Simulation summary

bixbyite In2O3 [Ia-3], interstitial H next to interstitial O, charge -1, atom: O with 1 H at 0.97 Å, 3 In at 2.19 to 2.20 Å and 3 O at 2.43 to 2.44 Å, part of the defect by HSE06 ΔSCF on r²SCAN geometries (remark: such values missed their lab check) => binding-energy shift of the O 1s photoemission peak from its position in the defect-free material 0.59 eV
InGaZnO₄ (amorphous, low density, 4.75 g/cm³), O atom (neighbours Ga at 1.81 Å (which has 4 O), Ga at 1.89 Å (4 O), Zn at 2.04 Å (4 O)), no defects, quench #4 by LAK ΔSCF on r²SCAN geometries (remark: not checked against measurements; a learned potential made the glass) => O 1s binding energy relative to the average for oxygen in the defect-free film -0.26 eV
am-Ga₂O₃, O atom (neighbours Ga at 1.84 Å (which has 5 O), Ga at 1.85 Å (3 O), Ga at 1.90 Å (5 O); 2.99 Å from the defect) at interstitial H (charge -1; as H on metal; nearest metals Ga at 1.5 Å, Ga at 2.7 Å, Ga at 2.9 Å, Ga at 3.1 Å and Ga at 3.4 Å) by HSE06 ΔSCF on r²SCAN geometries (remark: not checked against measurements; a learned potential made the glass; usually not the lowest form at this charge; without the cell's charged background, about 0.2 eV higher per unit of positive charge) => O 1s binding energy relative to the average for oxygen in the defect-free film -0.04 eV
bare Ge(100), with buckled dimers (p(2×2)), O atom (bonded to 3 Ge of the surface) of reacted O3 (split into O (on Ge) and O2 (on Ge)), coverage 0.78 per nm² by HSE06 ΔSCF on r²SCAN+rVV10 geometries (remark: not checked against measurements; other products may be lower) => O 1s core-electron binding energy shift (ΔCEBE) relative to O bound to O in an isolated O₃ molecule -6.08 eV
amorphous In-Ga-Zn-O (In:Ga:Zn = 5:1:3), O atom (neighbours Zn at 1.98 Å (which has 4 O), In at 2.15 Å (6 O), In at 2.20 Å (6 O); 2.67 Å from the defect) at interstitial H (charge -1; as H on metal; nearest metals Zn at 1.7 Å, In at 1.8 Å, Zn at 2.6 Å, Zn at 3.1 Å and Ga at 3.2 Å) by HSE06 ΔSCF on r²SCAN geometries (remark: not checked against measurements; a learned potential made the glass; usually not the lowest form at this charge; without the cell's charged background, about 0.2 eV higher per unit of positive charge) => O 1s binding energy relative to the average for oxygen in the defect-free film -0.73 eV
amorphous In-Ga oxide (In:Ga = 1:1), O atom (neighbours Ga at 1.81 Å (which has 4 O), In at 2.11 Å (5 O), In at 2.16 Å (5 O); 2.61 Å from the defect) at an O vacancy holding one H (charge +1; as H on metal; the missing O was bonded to 1 In and 3 Ga; nearest metals Ga at 1.8 Å, In at 2.0 Å, Ga at 2.5 Å, Ga at 2.7 Å and Ga at 3.0 Å) by LAK ΔSCF on r²SCAN geometries (remark: not checked against measurements; a learned potential made the glass; without the cell's charged background, about 0.2 eV higher per unit of positive charge) => O 1s binding energy relative to the average for oxygen in the defect-free film 0.02 eV
Si0.5Ge0.5(100)-(2×1), with one H on each dimer atom, O atom (in Cl2HMoO; bonded to Mo) of reacted MoO2Cl2 (split into Cl2HMoO (with H from the slab, on Ge) and O (on Si)), coverage 0.82 per nm² by PBEsol ΔSCF on r²SCAN+rVV10 geometries (remark: not checked against measurements; one random arrangement of the alloy; other products may be lower; less sure, as electrons probably drifted into a level that the hole pulls down) => O 1s binding energy shift relative to O bonded to Mo in gas-phase MoO₂Cl₂ -2.34 eV
HfO2/SiO2 on Si(001), O atom (bonded to 1 Si at 1.64 Å and 1 Hf at 1.96 Å with an angle of 128°; 2.0 Å into the amorphous SiO2 from the SiO2/HfO2 interface nearest the channel's upper face) in a stack by r²SCAN ΔSCF on HSE06 geometries (remark: atoms' shifts narrowly missed their lab check; one small model of the interface; a final state kept from drawing electrons into an empty level) => O 1s core-level shift relative to the mean binding energy inside the amorphous SiO₂ on the channel's top face -0.70 eV